clean rutile SnO2(110) surface, surface Sn atom (bonded to 5 O, and to F of the adsorbate; 1.5 Å below the adsorbate-free surface's top heavy atom) beside reacted MoF6 (split into F5Mo (on O and Sn) and F (on Sn)), adsorbed at a surface density of 0.78 × 10¹⁴ per cm² | r²SCAN+rVV10 (remark: other products may be lower) | Sn-O bond length (min): 2.03 Å | max. Sn-O bond distance: 2.08 Å | bond length between surface Sn and adsorbate F: 2.12 Å